First-principles data

| Formula | Case | Functional | Result |
|---|---|---|---|
| complex of AlH(CH3)2 with atomic bromine that precedes the gas-phase abstraction yielding Al(CH3)2 and HBr | multiplicity: doublet | ωB97X-D3(BJ) | scissile Al–H bond distance 1.59 angstrom; Mayer bond order (MBO) of the Al–H bond cleaved during the reaction 0.94; distance between the Br and H atoms that become bonded in the reaction 3.30 angstrom; Br–H Mayer BO (bond made in the reaction) 0.00 |
| the gas-phase protolysis AlH2Cl + H2 → AlH3 + HCl | - | ωB97X-D3(BJ) | Al-H distance (new bond, first product) 1.59 angstrom; Mayer bond order of the new Al-H bond in the first product 0.95; Hirshfeld charge of Al in the first product 0.49 e; distance between the newly bonded H and Cl atoms in the second product 1.28 angstrom; MBO(H–Cl) for the new bond in the second product 0.99 |